We ran r2SCAN+rVV10 on Mg (0001) (P6₃/mmc) on top of Sr₃P₂O₈ (0001) (R-3m) and found that its smallest cross-interface atomic separation is 2.22 Å and its interfacial dipole shift is 2.77 eV.

We ran r2SCAN+rVV10 on Cmce Ga(111) on F-43m InAs(110) and found that its smallest cross-interface atomic separation is 2.43 Å and its interfacial dipole shift is -0.359 eV.

We ran r2SCAN+rVV10 on I4/mcm Fe2B(101) on Fm-3m LiI(100) and found that its smallest cross-interface atomic separation is 2.31 Å and its interfacial dipole shift is 0.563 eV.

We ran r2SCAN+rVV10 on TaB₂ (0001) (P6/mmm) on top of ZnSe (110) (F-43m) and found that its smallest cross-interface atomic separation is 2.51 Å and its interfacial dipole shift is 0.828 eV.

When BaO₂ (001) (I4/mmm) on top of ZnAl₂O₄ (100) (Fd-3m) is calculated with r2SCAN+rVV10, the smallest cross-interface atomic separation is 1.82 Å.

We ran r2SCAN+rVV10 on Ni₂Si (001) (Pnma) on top of YOF (01-12) (R-3m), lattice match 3 and found that its smallest cross-interface atomic separation is 1.69 Å and its interfacial dipole shift is 1.71 eV.

When PbS (110) (Fm-3m) on top of SiO₂ (10-11) (P3₂21), lattice match 2 is calculated with r2SCAN+rVV10, the smallest cross-interface atomic separation is 2.06 Å.

We ran r2SCAN+rVV10 on VTc (110) (Pm-3m) on top of ScTaO₄ (110) (P2/c) and found that its smallest cross-interface atomic separation is 1.95 Å and its interfacial dipole shift is 1.26 eV.

When VH₂ (111) (Fm-3m) on top of MoSe₂ (0001) (P6₃/mmc) is calculated with r2SCAN+rVV10, the smallest cross-interface atomic separation is 3.00 Å and the interfacial dipole shift is -0.131 eV.

When Au (111) (Fm-3m) on top of NaInS₂ (10-14) (R-3m) is calculated with r2SCAN+rVV10, the smallest cross-interface atomic separation is 2.66 Å and the interfacial dipole shift is 1.09 eV.

We ran r2SCAN+rVV10 on In (110) (I4/mmm) on top of ZnS (110) (F-43m), lattice match 2 and found that its smallest cross-interface atomic separation is 2.61 Å and its interfacial dipole shift is -0.834 eV.

When P63/mmc Nb4AlC3(0001) on C2/c Bi2Se3O10(100), fit 3 is calculated with r2SCAN+rVV10, the smallest cross-interface atomic separation is 2.05 Å and the interfacial dipole shift is -1.35 eV.

We ran r2SCAN+rVV10 on FeAl₆ (001) (Cmcm) on top of LaScO₃ (001) (Pnma) and found that its smallest cross-interface atomic separation is 1.79 Å and its interfacial dipole shift is 1.74 eV.

When MoO₂ (010) (P2₁/c) on top of HfO₂ (111) (Fm-3m), lattice match 2 is calculated with r2SCAN+rVV10, the smallest cross-interface atomic separation is 1.80 Å and the interfacial dipole shift is 1.51 eV.

When P4/mmm Ba2Nb5O9(001) on Fm-3m SnTe(100) is calculated with r2SCAN+rVV10, the smallest cross-interface atomic separation is 3.49 Å and the interfacial dipole shift is -1.29 eV.

We ran r2SCAN+rVV10 on TaRu (101) (P4/mmm) on top of Bi₂OS₂ (001) (P4/nmm) and found that its smallest cross-interface atomic separation is 2.33 Å and its interfacial dipole shift is 0.592 eV.